We ran r2SCANh on In2ZrF6 (space group P-3m1) (-3.6% biaxial strain in the (0001) plane) and found that its calculated smallest direct gap is 4.372 eV.
We ran GW (G0W0@HSE06) on Cd2SnO4 (cadmium orthostannate) (space group Pbam, orthorhombic) (ε_[001] = +2.25%, uniaxial) and found that its calculated smallest direct gap is 2.178 eV.
When Sc2InAlN4 (space group P3m1, trigonal) is calculated with DSH, the calculated smallest direct gap is 3.031 eV.
We ran rev-vdW-DF2 on Cs2NaInBr4 (space group P2/m, monoclinic) and found that its calculated smallest direct gap is 3.079 eV.